Relaxed structures from a DFT study of the reaction AlH3(N(CH3)3)* → AlH2(N(CH3)3)* + H* on Al-terminated θ-CuAl2(001) precovered with 6.2 I per nm²

They can include metastable forms and reference structures, such as a clean host or a free molecule. Learned potentials proposed many of the starting structures, and made any amorphous part.

A slab (Al64Cu24I9), relaxed in rev-vdW-DF2 with the first 48 atoms held:
97
Lattice="12.0884 0 0 0 12.0884 0 0 0 27.5" pbc="T T F"
Al 3.979 0.957 6
Al 10.023 0.957 6
Al 0.957 2.065 6
Al 7.001 2.065 6
Al 5.088 3.979 6
Al 11.132 3.979 6
Al 2.065 5.088 6
Al 8.11 5.088 6
Al 3.979 7.001 6
Al 10.023 7.001 6
Al 0.957 8.11 6
Al 7.001 8.11 6
Al 5.088 10.023 6
Al 11.132 10.023 6
Al 2.065 11.132 6
Al 8.11 11.132 6
Cu 0 0 7.218
Cu 6.044 0 7.218
Cu 3.022 3.022 7.218
Cu 9.066 3.022 7.218
Cu 0 6.044 7.218
Cu 6.044 6.044 7.218
Cu 3.022 9.066 7.218
Cu 9.066 9.066 7.218
Al 2.065 0.957 8.435
Al 8.11 0.957 8.435
Al 5.088 2.065 8.435
Al 11.132 2.065 8.435
Al 0.957 3.979 8.435
Al 7.001 3.979 8.435
Al 3.979 5.088 8.435
Al 10.023 5.088 8.435
Al 2.065 7.001 8.435
Al 8.11 7.001 8.435
Al 5.088 8.11 8.435
Al 11.132 8.11 8.435
Al 0.957 10.023 8.435
Al 7.001 10.023 8.435
Al 3.979 11.132 8.435
Al 10.023 11.132 8.435
Cu 0 0 9.653
Cu 6.044 0 9.653
Cu 3.022 3.022 9.653
Cu 9.066 3.022 9.653
Cu 0 6.044 9.653
Cu 6.044 6.044 9.653
Cu 3.022 9.066 9.653
Cu 9.066 9.066 9.653
Al 0.929 2.099 10.722
Al 8.167 5.151 10.694
Al 5.119 10 10.719
Al 3.914 0.889 10.787
Al 2.047 5.08 10.838
Al 3.941 7.006 10.802
Al 0.948 8.112 10.845
Al 10.033 0.958 10.863
Al 7.026 2.089 10.875
Al 5.112 3.991 10.863
Al 11.144 3.972 10.881
Al 10.052 7.018 10.943
Al 6.995 8.12 10.904
Al 11.119 10.018 10.903
Al 2.044 11.126 10.903
Al 8.124 11.135 10.87
Cu -0.001 0.003 12.138
Cu 6.069 0.024 12.098
Cu 3.027 3.042 12.094
Cu 9.104 3.039 12.107
Cu 6.002 6.087 12.079
Cu 3.008 9.079 12.112
Cu 0.026 6.008 12.177
Cu 9.038 9.047 12.241
Al 5.083 2.07 12.982
Al 3.815 5.278 13.037
Al 8.252 0.876 13.158
Al 1.727 1.331 13.247
Al 7.363 4.37 13.186
Al 0.843 9.923 13.182
Al 4.367 10.768 13.244
Al 11.116 2.107 13.333
Al 10.018 5.126 13.293
Al 5.098 8.105 13.289
Al 1.077 4.055 13.409
Al 7.968 7.05 13.371
Al 1.946 7.203 13.444
Al 11.079 7.994 13.381
Al 7.067 10.162 13.404
Al 10.105 11.08 13.366
I 3.109 0.047 15.241
I 6.052 3.21 15.255
I 10.569 6.614 15.7
I 6.542 7.329 15.706
I 11.294 10.599 15.72
I 10.19 2.367 15.789
I 7.285 11.247 15.826
I 1.891 4.04 15.903
I 2.36 8.019 15.905
